DFT results

formula	space group	system	method	remark	result
TiB2	#191	interstitial Os	PBEsol on r2SCAN geometries	not checked against measurements; may not be converged with the cell's size; it pushes an atom of B off its site	solution energy (against bulk Os) 11.77 eV
lone Ta ad-atom on Pd(111)	-	-	GGA-PBEsol	-	distance to the nearest Pd atom (at its lowest site) 2.31 Å; height above the clean surface's outermost atom (at its lowest site) 1.55 Å; Bader charge (at its lowest site) 1.18 e; magnitude of its Hirshfeld spin moment (at its lowest site) 0.00 μB; energy in the hcp hollow less that in the fcc hollow -0.044 eV
interstitial Ge in a-C:H (36 at.% H)	-	charge 0, mean over cells' lowest sites	r²SCAN	the glass is a bond-switching model	Bader charge of Ge 0.68 e; net spin moment 0.0 μB
bare (-111) surface of monoclinic ZrO2	-	C atom (bonded to O and 2 C, and to O of the surface) of intact adsorbed acetone, coverage 0.75 per nm²	r2SCAN+rVV10	a bond of the surface opens	bond length C-O 1.38 Å; bond length C-C 1.52 Å; bond length C-O (to the surface) 1.46 Å; height above the adsorbate-free surface's top heavy atom 1.2 Å
BAs	F-43m	Au on B's site at the As core of the 30° Shockley partial, Burgers vector 1/6⟨112⟩, line along ⟨110⟩, glide plane (111), core structure: glide set, with its core atoms paired along the line, one defect per 13.5 Å of line	HSE06 on r2SCAN geometries	the same calculation in r2SCAN missed its lab check in Si	binding energy to the dislocation (positive if they attract, Fermi level 0.12 eV above the valence band) 2.15 eV; binding energy to the dislocation (positive if they attract, Fermi level 1.16 eV above the valence band) 2.20 eV
TiTaN2	#141	one O atom captured by the Ti monovacancy, O next to 1 Ti and 2 Ta and 3 N, including the vacancy's formation, O taken from O2 gas, removed Ti referred to the pure element	PBEsol on rescaled r2SCAN geometries	not checked against measurements; the real crystal is probably full of vacancies, unlike this ideal one	solution energy (without zero-point energy) 2.23 eV; solution energy (with zero-point energy from r2SCAN) 2.30 eV
bimolecular gas-phase abstraction step Cl + Si(OCH3)4 → Si(OCH2)(OCH3)3 + HCl	-	-	ωB97X-D3(BJ)	-	C-H distance (reacting bond in the first reactant) 1.10 Å; C-H Mayer bond order (reacting bond in the first reactant) 0.97; Hirshfeld charge on the C at the reaction site in the first reactant -0.02 e
clean GaAs(110) surface	-	N atom (bonded to 2 C and Hf, and to Ga of the surface; one of 2 alike) of intact adsorbed Hf(NMe2)4, coverage 0.74 per nm²	PBEsol ΔSCF on r2SCAN+rVV10 geometries	its lab check passed, but had no case like this	core-level N 1s binding energy (from the vacuum level of the adsorbate-free surface, calibrated to one measured line) 403.84 eV
non-polar orthorhombic (Pbcn) HfO2 with Ca on 3.12% of the cation sites and Mo on 3.12% of the cation sites	-	stress-free, one quasi-random Hf30CaMoO64 cell	r2SCAN+rVV10	-	effective coordination number of O 2.8; mean bond length of O 2.069 Å
CH3N(CH3)NH* → N(CH3)2* + NH* on Hf/N-terminated HfN(100)	-	-	rev-vdW-DF2	this method missed its lab check	activation barrier from the adsorbed reactant 0.79 eV
transition state of the gas-phase oxygen transfer Rh(EtCp) + N2O → RhO(EtCp) + N2	-	singlet path	ωB97X-D3(BJ)	spin-contaminated	magnitude of the imaginary frequency 83 cm-1; Rh-N distance (additional bond between the two reactants) 2.02 Å; Rh-N Mayer bond order (additional bond between the two reactants) 0.56; total Hirshfeld charge on the first reactant's atoms 0.44 e; magnitude of the net spin population on the first reactant's atoms 0.73
Pmc2₁ MgZnO2 with an Si-for-Zn substitution level of 3.12% (6.6×10²⁰ cm⁻³)	-	ordered alloy, periodic array of neutral dopants, at the undoped r2SCAN lattice, no spin-orbit coupling	r²SCAN	the same calculation in HSE06 missed its lab check	calculated change in the band gap (undoped host with as many electrons in jellium) -0.030 eV; rise of the absorption edge (undoped host with as many electrons in jellium) 1.085 eV; optical effective mass (undoped host with as many electrons in jellium) 0.504 m_e; unscreened plasma energy (undoped host with as many electrons in jellium) 1.90 eV
extra Sc atom in porous organosilicate dielectric (SiCOH) with 2 CH3 : 3 Si	-	mean over cells' lowest sites	r²SCAN	not checked against measurements; the glass is a bond-switching model	transition level above valence band (+2/+1) 1.61 eV; transition level above valence band (+1/0) 4.72 eV
the reaction Ir(acac)(CO)2* → Ir(CH3C(O)CC(CH3)O)(CO)2* + H* on Ir(211) precovered with 4.4 Al per nm²	-	1.82 nm² cell, acac: acetylacetonate	optB88-vdW//rev-vdW-DF2	the same calculation in rev-vdW-DF2 missed its lab check on clean surfaces' barriers; only an estimate, as no saddle converged	energy of the transition state relative to the gas-phase reactant -3.66 eV; energy of the transition state less that on the clean surface, both relative to the gas -0.54 eV
V-substituted Ge (Fd-3m, dopant site fraction 3.12%, dopant density 1.4×10²¹ cm⁻³)	-	periodic array of neutral dopants, at the undoped r2SCAN lattice, no spin-orbit coupling, conduction band edge taken at L	r²SCAN	not checked against measurements	shift of the valence band edge on doping (aligned at the host's cores) -0.198 eV; spectral weight kept by the valence band edge 71 %; share of the valence band edge on V 17 %; spin splitting of the valence band edge (minority minus majority) 0.223 eV; shift of the conduction band edge on doping (aligned at the host's cores) 0.165 eV; spectral weight kept by the conduction band edge 75 %
(0001) face of beta-Si3N4 carrying 6.0 NH2 sites and 6.0 NH sites per nm²	-	band of the Si-N stretch of NH2 bonded to Si (mixed with the motion of the slab's own bonds; 9 modes per cell), 1.5 nm² cell	r2SCAN+rVV10	such values missed their lab check in r2SCAN+rVV10	harmonic wavenumber of the band's lowest mode 820 cm-1; harmonic wavenumber of the band's highest mode 852 cm-1; harmonic wavenumber (as seen by a field normal to the surface) 852 cm-1; harmonic wavenumber (as seen by a field parallel to the surface) 820 cm-1
amorphous oxide of In and Ga in the atomic ratio 1:5	-	O atom (bonded to 2 In and 2 Ga; 3.31 Å from the defect) at an O vacancy (charge 0; the missing O was bonded to 1 In and 2 Ga; nearest metals Ga at 1.5 Å, In at 1.8 Å, Ga at 2.3 Å, Ga at 3.2 Å and Ga at 3.4 Å)	r²SCAN	not checked against measurements; a learned potential made the glass; with the core hole its sign may differ	initial-state O 1s binding-energy shift (relative to its element's mean in the defect-free film) -0.15 eV; initial-state O 1s binding-energy shift (relative to the same atom without the defect) 0.14 eV
pristine AlN(10-10)	-	ordered monolayer of the carboxylic acid C9H18O2 (R-COOH → RCOO* + H*, R = octyl, H* on a surface anion)	rev-vdW-DF2	not checked against measurements; a small difference, which magnifies errors	reaction energy per added molecule (on going from 2.59 to 3.24 per nm², negative if favourable) -5.3 eV; reaction energy per added molecule (on going from 3.24 to 4.32 per nm², negative if favourable) -2.8 eV
reduced-density amorphous InGaZnO4 (ρ = 5.53 g cm⁻³)	-	O atom (bonded to 1 In and 2 Ga; 3.16 Å from the defect) at an O vacancy with one H 2.7 Å away (charge -1; as H on metal; the missing O was bonded to 1 Ga and 2 Zn; the metals nearest to the vacant site are Ga at 1.4 Å, Zn at 1.8 Å, Ga at 2.9 Å, Zn at 3.4 Å and Ga at 3.7 Å)	r²SCAN	not checked against measurements; a learned potential made the glass; metals trap two of the electrons, and in HSE06 such forms are almost never as stable as charge +1; without the cell's charged background, about 0.2 eV higher per unit of positive charge; with the core hole its sign may differ	initial-state O 1s binding-energy shift (relative to its element's mean in the defect-free film) 0.12 eV; initial-state O 1s binding-energy shift (relative to the same atom without the defect) -0.07 eV
the reaction AlH(Me-amd)* → AlH* + Me-amd* on Co(0001)	-	Me-amd: N,N'-dimethylacetamidinate	RPBE//rev-vdW-DF2	this method puts whole depositions too far uphill	reaction energy (each species adsorbed separately) 1.55 eV
outward diffusion of F at the Mo(111) surface	-	the most weakly bound atom of an adsorbed layer of 5.8 F atoms/nm² (3 per cell), with the others left on the surface, from its most stable site 2.15 to 4.3 Å deep to that up to 2.15 Å deep	r2SCAN+rVV10 + harmonic transition-state theory on rescaled rev-vdW-DF2 geometries and vibrations	not checked against measurements	log10 of the rate constant in s⁻¹ (200 °C) 9.4; log10 of the rate constant in s⁻¹ (300 °C) 10.1; log10 of the rate constant in s⁻¹ (400 °C) 10.5
NiO bulk phase	Fm-3m	etch reaction NiO(s) + 2 HCl(g) + 2 pyridine(g) → NiCl2(py)2(g) + H2O(g) (py = pyridine)	r2SCAN+rVV10	a structure isn't fully relaxed; another spin state is close in energy	overall reaction energy per atom removed -1.62 eV
MgO	Fm-3m	F on O's site next to Ti on Mg's site, charge +1, spin 1, about C4v symmetry, nucleus: O with 6 Mg at 2.09 to 2.11 Å, 4.69 Å from the atom with the most spin, mean of 4 alike	PBEsol on HSE06 geometries	-	isotropic ¹⁷O hyperfine coupling a -0.44 MHz; axial ¹⁷O hyperfine coupling b (A∥ = a + 2b) -0.13 MHz; quadrupole coupling eQVzz/h of ¹⁷O 0.10 MHz; net spin on the atom (in its Voronoi cell) 0.001 electrons
single Sc-for-Ti substitution 4.2 Å under the Al-terminated (110) face of γ-phase TiAl	-	indices of the four-atom cell	BEEF-vdW on rescaled rev-vdW-DF2 geometries	the same calculation in rev-vdW-DF2 missed its lab check on pure metals	substitution energy (Sc taken from solid Sc, Ti returned to solid Ti) 0.26 eV
an O vacancy near the interface of SiO2 on Si(001) (model 3)	-	2.0 Å into the amorphous SiO2 from interface 1, total charge +1, reaction: among the atoms of Si-H-Si, a step that breaks Si-H and forms Si-Si and O-H	HISS	one path at one site in one model; the products have a lower arrangement; not checked against measurements	reaction energy (final less initial state) 1.09 eV
hafnon (HfSiO4)	-	defect pair of B on the Si site and Ti on the Hf site, in its lowest form at each charge	HSE	the pair may not be bound; the supercell may bias an open shell's anisotropy; not checked against measurements	transition level above the valence band top at a hydrostatic volume change of -1.5% (-2/-3) 6.637 eV; transition level above the valence band top at a hydrostatic volume change of +1.5% (-2/-3) 6.304 eV; transition level above the valence band top at -2% biaxial strain in the (001) plane (-2/-3) 6.687 eV; transition level above the valence band top at +2% biaxial strain in the (001) plane (-2/-3) 6.249 eV; transition level above the valence band top at -1% strain under uniaxial stress along [100] in the most favourable orientation (-2/-3) 6.509 eV; transition level above the valence band top at +1% strain under uniaxial stress along [100] in the most favourable orientation (-2/-3) 6.405 eV
SiH3Cl* dissociating into SiH3* and Cl* on Ru/Si-terminated RuSi (CsCl type) (110) precovered with 16.5 Ru per square nanometre	-	0.97 nm² cell	r2SCAN+rVV10//rev-vdW-DF2	the same calculation in rev-vdW-DF2 missed its lab check on clean surfaces' barriers; the surface itself rearranges; the program warned about an electronic state; may include the slab's own magnetism; only an estimate, as no saddle converged; a reactant or product has no intact minimum	reverse activation barrier from the separately adsorbed products 3.78 eV
atomic Cl adsorbate on the Si termination of CoSi2(111) after preadsorption of H to an areal density of 10.8 atoms/nm²	-	1.12 nm² cell	r2SCAN+rVV10//rev-vdW-DF2	the same calculation in rev-vdW-DF2 missed its lab check on clean surfaces	adsorption energy (negative if bound) -3.60 eV; change in adsorption energy from the clean surface (positive if weaker) -0.23 eV
amorphous Hf2Si2O5N2	-	reaction Hf-N + H2 → Hf-H + H-N of one molecule with one Hf-N bond, at one 2.22 Å bond picked as typical, with the attacked Hf bonded to 3 O and 4 N, and the leaving N to 4 Hf at angles of 94°, 112° and 113° to the bond	r2SCAN on r2SCAN+rVV10 geometries	not checked against measurements; a learned potential made the glass; the search is unsure in glasses with a metal; includes a lasting rearrangement of the glass	energy of the molecule beside the bond before it reacts (relative to the free gas and the empty glass) -0.17 eV
amorphous In-Ga-Zn oxide (In:Ga:Zn = 1:4:1)	-	Ga atom (with a share of the trapped electrons; neighbours O at 1.86, 1.91 and 2.05 Å; nearest metal Zn at 2.39 Å; 3.89 Å from the defect) at an O vacancy holding one H (charge -1; as H on metal; the missing O was bonded to 1 In, 1 Ga and 2 Zn; nearest metals Zn at 1.9 Å, Zn at 2.0 Å, Ga at 2.2 Å, In at 2.2 Å and Ga at 3.4 Å)	LAK ΔSCF on r2SCAN geometries	not checked against measurements; a learned potential made the glass; metals trap two of the electrons, and in HSE06 such forms are almost never as stable as charge +1; includes a lasting rearrangement of the glass; without the cell's charged background, about 0.2 eV higher per unit of positive charge	core-level Ga 2p binding-energy shift (relative to its element's mean in the defect-free film) -0.53 eV
Ru(0001), with a full layer of H in fcc hollows	-	C atom (in C16H40N4Ta, which has no bond to the surface; bonded to N and 3 C) of reacted Ta(NtBu)(NEt2)3 (turned into C16H40N4Ta (with H from the slab, with no bond to the surface)), coverage 0.63 per nm²	r2SCAN ΔSCF on r2SCAN+rVV10 geometries	its lab check passed, but had no case like this; other products may be lower; the hole is probably overscreened in this small cell; a charge-transfer final state, so the main line may lie higher	core-level C 1s binding energy (from the Fermi level, calibrated to one measured line) 287.58 eV
amorphous 5:1:3 indium-gallium-zinc oxide	-	Zn atom (bonded to 4 O; 3.87 Å from the defect) at an O vacancy holding two H (charge +2; as one H on metal and a hydroxyl; the missing O was bonded to 2 In, 1 Ga and 1 Zn; nearest metals In at 2.2 Å, Zn at 2.2 Å, In at 2.3 Å, Ga at 2.3 Å and In at 3.4 Å)	LAK on r2SCAN geometries	such values missed their lab check; a learned potential made the glass	quadrupole coupling C_Q of ⁶⁷Zn 28.2 MHz